DFT results

Ba-substituted m-phase Hf0.5Zr0.5O2 (P21/c) with a Ba cation fraction of 3.12% and a compensating O-vacancy fraction of 1.56%, coherent with the (001) plane of the polar phase at -2% biaxial strain, in its own most stable orientation, one SQS supercell (Zr16Hf15BaO63); r2SCAN+rVV10; ⟨Z*⟩ of Ba 2.90 e; ⟨Z*⟩ of Hf 5.19 e; ⟨Z*⟩ of Zr 5.25 e; ⟨Z*⟩ of O -2.61 e
tetragonal (P42/nmc) phase of HfO2 doped with Ba on 3.12% of cation sites, with 1.56% of the O sites vacant for charge compensation, coherent with the (001) plane of the polar phase at -2% biaxial strain, in its own most stable orientation, one SQS supercell (Hf31BaO63); r2SCAN+rVV10 (remark: the tetragonal cell is distorted, and is tetragonal only on average); ⟨Z*⟩ of Ba 2.80 e; ⟨Z*⟩ of Hf 5.24 e; ⟨Z*⟩ of O -2.62 e
tetragonal (P42/nmc) phase of ZrO2 doped with Ba on 6.25% of cation sites, with 3.12% of the O sites vacant for charge compensation, coherent with the (111) plane of the polar phase at 0% biaxial strain, in its own most stable orientation, one SQS supercell (Zr30Ba2O62); r2SCAN+rVV10 (remark: the tetragonal cell is distorted, and is tetragonal only on average); ⟨Z*⟩ of Ba 2.79 e; ⟨Z*⟩ of Zr 5.41 e; ⟨Z*⟩ of O -2.71 e
monoclinic (P21/c) ZrO2 with Ba on 6.25% of the cation sites and Mo on 6.25% of the cation sites, stress-free, one quasi-random Zr28Ba2Mo2O64 cell; r2SCAN+rVV10 (remark: the monoclinic phase is strongly distorted); ⟨Z*⟩ of Ba 2.93 e; ⟨Z*⟩ of Zr 5.37 e; ⟨Z*⟩ of Mo 6.55 e; ⟨Z*⟩ of O -2.64 e
tetragonal (P42/nmc) phase of ZrO2 doped with Ba on 3.12% of cation sites, with 1.56% of the O sites vacant for charge compensation, coherent with the (111) plane of the polar phase at -2% biaxial strain, in its own most stable orientation, one SQS supercell (Zr31BaO63); r2SCAN+rVV10 (remark: the tetragonal cell is distorted, and is tetragonal only on average); ⟨Z*⟩ of Ba 2.83 e; ⟨Z*⟩ of Zr 5.39 e; ⟨Z*⟩ of O -2.69 e
Ba-substituted m-phase Hf0.5Zr0.5O2 (P21/c) with a Ba cation fraction of 6.25% and a compensating O-vacancy fraction of 3.12%, coherent with the (111) plane of the polar phase at +2% biaxial strain, in its own most stable orientation, one SQS supercell (Hf15Zr15Ba2O62); r2SCAN+rVV10; ⟨Z*⟩ of Ba 2.89 e; ⟨Z*⟩ of Hf 5.17 e; ⟨Z*⟩ of Zr 5.22 e; ⟨Z*⟩ of O -2.61 e